DFT results

CrIr3(110) slab (space group Pm-3m, No. 221), terminated by a half layer of CrIr, with 2 Ir beneath by r²SCAN -> out-of-plane displacement of outer iridium atoms (positive away from the slab centre) -0.16 Å, out-of-plane displacement of outer chromium atoms (positive away from the slab centre) -0.12 Å
SnS2 (space group R-3m), S vacancy, site 6c at 0 0 0.14 by r2SCAN+rVV10 with HSE06 band edges (remark: further charges may be stable) -> E_ZPL (hole capture, initial charge +1) 1.31 eV, lattice relaxation energy for hole capture by the +1 charge state 0.58 eV, ⟨ħω⟩ (h⁺ capture, initial q = +1) 20 meV, Huang–Rhys factor S (lower bound, hole capture, q = +1) 28.4, ΔEb (classical, nonradiative hole capture, q = +1) 0.23 eV, luminescence band maximum for radiative capture of a hole by the defect with charge +1 0.73 eV
Ba2AgGa3Al4 (space group P-4m2, No. 115), neutral vacant aluminum site, Wyck. 1d, frac. coords [0, 0, 0.5], Al-rich regime by r²SCAN -> ΔEf without atomic relaxation 1.10 eV, total moment difference (final − initial) 0.0 μ_B
Ba5Bi3O (space group I4/mcm), (001) surface, ending in 0.5 Ba (out of 2 Ba) over BaBi2, from the bulk band edges by r2SCAN+rVV10 -> E_vac − E_VBM 2.20 eV
c-BN, vacant nitrogen site by PBE0 (remark: v_N can rearrange into a lower defect) -> charge-state transition level (3+/2+) referenced to the VBM 0.87 eV, charge-state transition level (2+/1+) referenced to the VBM 1.02 eV, charge-state transition level (1+/0) referenced to the VBM 5.03 eV, charge-state transition level (0/1-) referenced to the VBM 5.09 eV
C10H8N6Se2Zn(130) slab (space group Cmce, No. 64), H-terminated, with HSe, C2H (out of C4H2N), N, C, C2HN (out of C4H2N), H, N, Zn, N and HSe beneath by r2SCAN+rVV10 -> out-of-plane displacement of outer hydrogen atoms (positive away from the slab centre) 0.24 Å
Ba2H3I(10-11) slab (space group P-3m1, No. 164), terminated by a half layer of H, with H and Ba2I beneath by r²SCAN -> directionally averaged tensile surface stress 0.1 N/m
Cu2Ga2SeS3(11-1) slab (space group C2, No. 5), GaS2-terminated, with Cu beneath, from the bulk band edges by HSE06 -> conduction band minimum below the vacuum level 3.99 eV
C54 RuAl2, carbon atom occupying an aluminum lattice site, under the most favorable growth conditions for the defect by r2SCAN with HSE06 band edges (remark: further charges may be stable) -> defect formation energy at mid-gap 3.62 eV
CaGeO3 (space group I41/a, No. 88), lithium atom occupying a calcium lattice site, direct coordinates 0 0 0, Wyckoff symbol 8c by r2SCAN with HSE06 band edges -> charge-state transition level (3+/2+) referenced to the VBM 0.49 eV, charge-state transition level (3+/2+) under the CBM 4.09 eV, charge-state transition level (0/1-) referenced to the VBM 1.53 eV, charge-state transition level (0/1-) under the CBM 3.05 eV
Al0.733Mn0.267As (space group F-43m, No. 216), random solid solution by r²SCAN -> mean abs. μ_spin in Mn spheres 3.89 μ_B, mean abs. μ_spin in As spheres 0.07 μ_B
LaYb3S6(001) slab (space group P21/m, No. 11), S-terminated, with Yb beneath by r2SCAN+rVV10 -> work function 5.58 eV